First-principles data

## Hf3MoN6 (space group Cmc21, No. 36)
Boltzmann equation in r2SCAN results
coherence fraction κC/(κP + κC) at 300 K from r2SCAN BTE calculations: 6.21 %
ratio of κL in the most conductive direction to that in the least conductive at 300 K (Boltzmann transport, r²SCAN): 1.68
κ_lat along the lowest-conductivity axis (T = 300 K, BTE, r²SCAN): 4.35 W m⁻¹ K⁻¹
r2SCAN Boltzmann-equation mean phonon linewidth relative to frequency at 300 K: 1.73 %
κl,avg (300 K, phonon BTE, r2SCAN): 6.16 W m⁻¹ K⁻¹
r²SCAN κl,avg at T = 300 K and grain size d = 20 nm: 2.45 W m⁻¹ K⁻¹

## chalcopyrite CuBSe2
Boltzmann equation in r2SCAN results
coherence fraction κC/(κP + κC) at 300 K from r2SCAN BTE calculations: 2.65 %
ratio of κL in the most conductive direction to that in the least conductive at 300 K (Boltzmann transport, r²SCAN): 1.15
κ_lat along the lowest-conductivity axis (T = 300 K, BTE, r²SCAN): 6.91 W m⁻¹ K⁻¹
r2SCAN Boltzmann-equation mean phonon linewidth relative to frequency at 300 K: 1.39 %
κl,avg (300 K, phonon BTE, r2SCAN): 7.24 W m⁻¹ K⁻¹

## SrTi2O5 (space group C2, No. 5)
Boltzmann equation in r2SCAN results
coherence fraction κC/(κP + κC) at 300 K from r2SCAN BTE calculations: 45.99 %
ratio of κL in the most conductive direction to that in the least conductive at 300 K (Boltzmann transport, r²SCAN): 1.71
κ_lat along the lowest-conductivity axis (T = 300 K, BTE, r²SCAN): 1.49 W m⁻¹ K⁻¹
r2SCAN Boltzmann-equation mean phonon linewidth relative to frequency at 300 K: 5.53 %
Tr(κL)/3 (r2SCAN, T = 300 K): 1.93 W m⁻¹ K⁻¹

## Zn2PbGeAs4 (space group I-4)
Boltzmann equation in r2SCAN results
coherence fraction κC/(κP + κC) at 300 K from r2SCAN BTE calculations: 0.89 %
r2SCAN Boltzmann-equation mean phonon linewidth relative to frequency at 300 K: 1.05 %

## LuInO3 (space group P63cm, No. 185)
Boltzmann equation in r2SCAN results
coherence fraction κC/(κP + κC) at 300 K from r2SCAN BTE calculations: 5.12 %
ratio of κL in the most conductive direction to that in the least conductive at 300 K (Boltzmann transport, r²SCAN): 1.21
κ_lat along the lowest-conductivity axis (T = 300 K, BTE, r²SCAN): 8.82 W m⁻¹ K⁻¹
r2SCAN Boltzmann-equation mean phonon linewidth relative to frequency at 300 K: 2.05 %
Tr(κL)/3 (r2SCAN, T = 300 K): 9.43 W m⁻¹ K⁻¹

## Mg3TeSe2 (space group Cc, No. 9)
Boltzmann equation in r2SCAN results
coherence fraction κC/(κP + κC) at 300 K from r2SCAN BTE calculations: 1.04 %
ratio of κL in the most conductive direction to that in the least conductive at 300 K (Boltzmann transport, r²SCAN): 1.19
κ_lat along the lowest-conductivity axis (T = 300 K, BTE, r²SCAN): 9.48 W m⁻¹ K⁻¹
r2SCAN Boltzmann-equation mean phonon linewidth relative to frequency at 300 K: 0.71 %
κl,avg (300 K, phonon BTE, r2SCAN): 10.51 W m⁻¹ K⁻¹
r²SCAN κl,avg at T = 300 K and grain size d = 20 nm: 2.44 W m⁻¹ K⁻¹

## Na2CuAs (space group Cmcm, No. 63)
Boltzmann equation in r2SCAN+rVV10 results
coherence fraction κC/(κP + κC) at 300 K from r2SCAN BTE calculations: 6.65 %
ratio of κL in the most conductive direction to that in the least conductive at 300 K (Boltzmann transport, r²SCAN): 1.54
κ_lat along the lowest-conductivity axis (T = 300 K, BTE, r²SCAN): 1.98 W m⁻¹ K⁻¹
r2SCAN Boltzmann-equation mean phonon linewidth relative to frequency at 300 K: 2.45 %
κl,avg (300 K, phonon BTE, r2SCAN): 2.37 W m⁻¹ K⁻¹

## Sc2TeSe2 (space group Immm, No. 71)
Boltzmann equation in r2SCAN results
coherence fraction κC/(κP + κC) at 300 K from r2SCAN BTE calculations: 2.11 %
ratio of κL in the most conductive direction to that in the least conductive at 300 K (Boltzmann transport, r²SCAN): 1.62
κ_lat along the lowest-conductivity axis (T = 300 K, BTE, r²SCAN): 4.44 W m⁻¹ K⁻¹
r2SCAN Boltzmann-equation mean phonon linewidth relative to frequency at 300 K: 2.11 %
κl,avg (300 K, phonon BTE, r2SCAN): 6.10 W m⁻¹ K⁻¹

## Pb2PtO6 (space group Pnnm, No. 58)
Boltzmann equation in r2SCAN results
coherence fraction κC/(κP + κC) at 300 K from r2SCAN BTE calculations: 2.00 %
ratio of κL in the most conductive direction to that in the least conductive at 300 K (Boltzmann transport, r²SCAN): 2.63
κ_lat along the lowest-conductivity axis (T = 300 K, BTE, r²SCAN): 5.69 W m⁻¹ K⁻¹
r2SCAN Boltzmann-equation mean phonon linewidth relative to frequency at 300 K: 2.00 %
Tr(κL)/3 (r2SCAN, T = 300 K): 9.8 W m⁻¹ K⁻¹

## Hf3CuN (space group Cmcm)
Boltzmann equation in r2SCAN results
coherence fraction κC/(κP + κC) at 300 K from r2SCAN BTE calculations: 1.21 %
r2SCAN Boltzmann-equation mean phonon linewidth relative to frequency at 300 K: 0.58 %

## Cd5Te4S (space group Imm2)
Boltzmann equation in r2SCAN+rVV10 results
coherence fraction κC/(κP + κC) at 300 K from r2SCAN BTE calculations: 4.05 %
ratio of κL in the most conductive direction to that in the least conductive at 300 K (Boltzmann transport, r²SCAN): 1.26
κ_lat along the lowest-conductivity axis (T = 300 K, BTE, r²SCAN): 2.57 W m⁻¹ K⁻¹
r2SCAN Boltzmann-equation mean phonon linewidth relative to frequency at 300 K: 2.64 %
mean phonon thermal conductivity κph at 300 K calculated using r2SCAN with van der Waals corrections: 2.94 W m⁻¹ K⁻¹

## RbSb2Se4 (space group P-1)
Boltzmann equation in r2SCAN results
coherence fraction κC/(κP + κC) at 300 K from r2SCAN BTE calculations: 28.87 %
ratio of κL in the most conductive direction to that in the least conductive at 300 K (Boltzmann transport, r²SCAN): 2.36
κ_lat along the lowest-conductivity axis (T = 300 K, BTE, r²SCAN): 0.29 W m⁻¹ K⁻¹
r2SCAN Boltzmann-equation mean phonon linewidth relative to frequency at 300 K: 4.77 %
Tr(κL)/3 (r2SCAN, T = 300 K): 0.502 W m⁻¹ K⁻¹

## β-Sr2SiO4
Boltzmann equation in r2SCAN results
coherence fraction κC/(κP + κC) at 300 K from r2SCAN BTE calculations: 23.87 %
ratio of κL in the most conductive direction to that in the least conductive at 300 K (Boltzmann transport, r²SCAN): 1.54
κ_lat along the lowest-conductivity axis (T = 300 K, BTE, r²SCAN): 1.48 W m⁻¹ K⁻¹
mean fractional phonon linewidth ⟨Γ/ω⟩ at T = 300 K from r²SCAN: 3.2 %
κl,avg (300 K, phonon BTE, r2SCAN): 1.81 W m⁻¹ K⁻¹

## MgGeAs2 (space group I-42d, No. 122)
Boltzmann equation in r2SCAN results
coherence fraction κC/(κP + κC) at 300 K from r2SCAN BTE calculations: 0.96 %
ratio of κL in the most conductive direction to that in the least conductive at 300 K (Boltzmann transport, r²SCAN): 1.12
κ_lat along the lowest-conductivity axis (T = 300 K, BTE, r²SCAN): 15.27 W m⁻¹ K⁻¹
r2SCAN Boltzmann-equation mean phonon linewidth relative to frequency at 300 K: 0.60 %
Tr(κL)/3 (r2SCAN, T = 300 K): 15.9 W m⁻¹ K⁻¹

## Sc3InS6 (space group R3, No. 146)
Boltzmann equation in r2SCAN results
coherence fraction κC/(κP + κC) at 300 K from r2SCAN BTE calculations: 10.04 %
ratio of κL in the most conductive direction to that in the least conductive at 300 K (Boltzmann transport, r²SCAN): 1.14
κ_lat along the lowest-conductivity axis (T = 300 K, BTE, r²SCAN): 2.75 W m⁻¹ K⁻¹
mean fractional phonon linewidth ⟨Γ/ω⟩ at T = 300 K from r²SCAN: 2.3 %
κl,avg (300 K, phonon BTE, r2SCAN): 2.88 W m⁻¹ K⁻¹

## Cd2Sn2As3P (space group C2)
Boltzmann equation in r2SCAN+rVV10 results
coherence fraction κC/(κP + κC) at 300 K from r2SCAN BTE calculations: 0.79 %
ratio of κL in the most conductive direction to that in the least conductive at 300 K (Boltzmann transport, r²SCAN): 1.09
κ_lat along the lowest-conductivity axis (T = 300 K, BTE, r²SCAN): 7.91 W m⁻¹ K⁻¹
r2SCAN Boltzmann-equation mean phonon linewidth relative to frequency at 300 K: 1.27 %
κl,avg (300 K, phonon BTE, r2SCAN): 8.31 W m⁻¹ K⁻¹